Simulation summary

Q: What does HISS give for the complex formed by a W atom occupying a Hf lattice site and the O vacancy (W_{Hf}–V_{O}) in monoclinic HfO2 (O site with Hf coordination number 3 and average bond distance 2.08 Å, supercell moment 2 μB for charge 0, 3 μB for charge -1, metastable atomic arrangement for charge 0) (remark: the host also self-traps holes; such values missed their lab check)?
A: The spectral width of the emission at T = 0 K (h⁺ capture, initial q = -1) is 0.54 eV.